DFT results

An O atom (bonded to 3 In; 3.95 Å from the defect) at interstitial H (charge +1; as a hydroxyl; nearest metals Ga at 2.4 Å, In at 2.6 Å, In at 2.6 Å, In at 2.7 Å and In at 2.9 Å) in amorphous InGaO_x (In/Ga = 1/1) was studied in DFT-r2SCAN (remark: such values missed their lab check; a learned potential made the glass), where its nuclear quadrupole coupling constant C_Q of ¹⁷O equals 6.83 MHz and its electric-field-gradient (EFG) asymmetry η equals 0.14.